Calculated properties

With HSE06, we obtain for Mn2CoS5O (Cm) (remark: doubtful: it includes the strain energy of another functional's geometry) a ΔE_mix vs. C2/m Mn2CoO6 and C2/m Mn2CoS6 of 76.87 meV atom⁻¹.